Calculated properties

At the r2SCAN with semicore states level, an In atom (bonded to 6 O at 2.09 to 2.48 Å) in amorphous indium-gallium oxide (2:1 In:Ga) (quenched, defect-free, sample ID 8) (remark: such values missed their lab check, which had only other elements; a learned potential made the glass) shows a C_Q(¹¹⁵In) of 280 MHz.

At the HSE06 level, the F-N pair (F_O–N_O) in hafnium orthosilicate (I4_1/amd, tetragonal) (charge +1, spin 1/2, about Cs symmetry, nucleus: O with 1 Si at 1.63 Å and 2 Hf at 2.10 to 2.32 Å, 2.96 Å from the atom with the most spin, mean of 2 alike) shows an a_iso(¹⁷O) of -3.97 MHz, an anisotropic part b of the ¹⁷O hyperfine interaction (A∥ = a_iso + 2b) of -2.15 MHz, a ¹⁷O quadrupole coupling constant of -2.97 MHz, an EFG asymmetry (Vxx − Vyy)/Vzz of 0.83, a N↑ − N↓ in the atom's Voronoi cell of 0.012 electrons and a s-orbital spin population in the atom's PAW sphere of 0.001 electrons.

At the binary-encounter-Bethe (BEB) theory on G0W0 levels//ωB97X-D3(BJ) level, gaseous ZrF(OH) (name: fluoro(hydroxo)zirconium) (remark: not checked against measurements; a ground state's spin is unsure) shows a peak total electron-impact ionisation cross-section of 8.82 Å² and an electron energy E_max at peak ionization cross section of 78 eV.

At the ωB97M-V//r2SCAN+rVV10 level, the etch step SF4(g) → F (on 1 W) + SF3 (on 1 O) (SF4 breaking its S-F bond) on bare monoclinic WO3(001) (1.08 nm² cell) (remark: not checked against measurements; a higher saddle may lie on the way) shows an activation energy Ea, referenced to the adsorbed state of 1.56 eV, a transition-state energy vs. reactants at infinite separation of 0.62 eV, an activation energy of the reverse reaction of 0.82 eV and an overall activation energy, taken as the largest climb from any state to a later one of 1.56 eV.